{"compound": "orthorhombic La₃YAu₂", "space_group": "Pmc2₁", "method": "DFT-r2SCAN", "calculated bandgap energy [eV]": 0.00}
{"compound": "BaAsS2", "space_group": "C2", "method": "DFT-HSE06", "calculated bandgap energy [eV]": 2.11}